Computed values

SOGGA predicts that TaTiNi10 (C2/m) has a formation energy of -0.28 eV per atom. DFT-PBEsol gives Mg₃RuPd₂InGe₂ (Amm2, No. 38) a formation energy of -0.44 eV per atom. DFT-r2SCAN gives Nb₆Mo₂CoNi₃Cu₄ (Fmm2, No. 42) a formation energy of 0.10 eV per atom. rVV10 predicts that NbCoTe₂ (P3m1, No. 156) has a formation energy of -0.37 eV per atom. N12 predicts that U₄ReOsAl₆ (P3̄m1, No. 164) (remark: doubtful: it includes the strain energy of another functional's geometry) has a formation energy of -0.24 eV per atom. SOGGA gives Zr₂PtGe₂ (C2/m, No. 12) (remark: doubtful: it includes the strain energy of another functional's geometry) a formation energy of -0.98 eV per atom. DFT-HSE06 gives SrZrPt₂ (P4/mmm, No. 123) (remark: doubtful: it includes the strain energy of another functional's geometry) a formation energy of -1.00 eV per atom. r²SCAN+rVV10 gives VSiSb (P4/nmm, No. 129) a formation energy of -0.33 eV per atom. PET-OMat-S (machine-learned potential) gives La2CoIn (Cmcm) a formation energy of -0.30 eV per atom. MACE-MPA-0 (machine-learned potential) predicts that ZrCo₃Ni₃Si₆ (Cmm2, No. 35) has a formation energy of -0.58 eV per atom. PET-OMat-S (machine-learned potential) gives Fe₇Co₂ (P3̄m1, No. 164) a formation energy of -0.03 eV per atom. DFT-r2SCAN gives Hf₂PdH₂ (I4/mmm, No. 139) a formation energy of -0.55 eV per atom. MACE-MPA-0+D3(BJ) (machine-learned potential) gives Ga₅NPAs₃ (Imm2, No. 44) a formation energy of -0.25 eV per atom. DFT-PBEsol gives SnSi6Ge5 (P1) a formation energy of 0.15 eV per atom. PET-OMat-S+D3(BJ) (machine-learned potential) gives WMo₂S₄Te₂ (Cm, No. 8) a formation energy of -0.74 eV per atom. DFT-r2SCAN gives YCu₄ (I4/mmm, No. 139) a formation energy of -0.12 eV per atom. GAM predicts that AgSn (I4/m, No. 87) (remark: doubtful: it includes the strain energy of another functional's geometry) has a formation energy of 0.17 eV per atom. TM predicts that RuAl3 (P42/mnm) has a formation energy of -0.37 eV per atom. r²SCAN+rVV10 gives SnGe₂ (Imma, No. 74) (remark: doubtful: it includes the strain energy of another functional's geometry) a formation energy of 0.06 eV per atom. GAM predicts that Pb6Te3Se2S (Pmm2) (remark: doubtful: the cells may differ in a second way, such as a distortion that only some of them made, so their differences needn't come from the stated change) has a formation energy of -0.36 eV per atom. PET-OMat-S (machine-learned potential) predicts that Hf₃CoGe₂ (Pnma, No. 62) has a formation energy of -0.63 eV per atom. DFT-PBEsol predicts that zinc germanium dinitride (ZnGeN₂) (I4̄2d, No. 122) (remark: doubtful: two programs disagree under PBEsol) has a formation energy of -0.34 eV per atom. DFT (LDA) gives Au₄SnGeSb₂ (Imma, No. 74) (remark: doubtful: it includes the strain energy of another functional's geometry) a formation energy of -0.04 eV per atom. SCAN gives Ba₂SiTe₄ (Ama2, No. 40) (remark: doubtful: it includes the strain energy of another functional's geometry) a formation energy of -1.21 eV per atom.